| Crystal | Case | Method | Remark | Result |
|---|---|---|---|---|
| unsupported 2-cation-layer (111) slab cleaved from ferroelectric o-HfO2 (Pca21) | polar axis: c, adsorbed H2O: 4 per face, cell area: 45 Å² | r2SCAN+rVV10 | not checked against measurements | mean distance from OH to its 2 neighboring cations at the surface with negative polarization charge 2.13 Å; average Bader charge of OH coordinated to 2 cations on the negatively polarized surface -0.68 e; mean Bader charge of H2O bound to no cations (at the polarization's negative face) 0.00 e; mean bond distance to the cation for 1-coordinate H2O on the negatively polarised face 2.32 Å; mean Bader charge on H2O bonded to 1 cation at the negative polar face 0.02 e |
| vacuum-separated Hf0.5Zr0.5O2 (101) slab containing 5 cation planes and constructed from the tetragonal structure (space group P42/nmc) | indices in the a, b, c = 3.6, 3.6, 5.2 Å setting, Hf/Zr alternating plane by plane, after adsorption of 1 H2O per side per 45 Å² cell | r2SCAN+rVV10 | not checked against measurements; sensitive to the arrangement of H | mean d(cation–OH) for OH bonded to 2 cations on the face with higher E_vac 2.20 Å; average Bader charge of OH bonded to 2 cations on the surface with the higher vacuum level -0.70 e |
| substrate-free ZrO2 film 5 cation layers thick, cut parallel to the (111) plane of the monoclinic P21/c crystal | with 6 adsorbed H2O per face in a 49 Å² surface unit cell | r2SCAN+rVV10 | not checked against measurements | avg. M–OH bond length (surface OH, bound to 2 cations) 2.14 Å; avg. OH Bader charge (at the surface, bound to 2 cations) -0.69 e; average charge from Bader analysis for surface H2O not attached to any cation 0.00 e; average M–H2O bond length for surface H2O coordinated to 1 cation 2.33 Å; ⟨q_Bader⟩ of μ_1-H2O at the surface -0.01 e |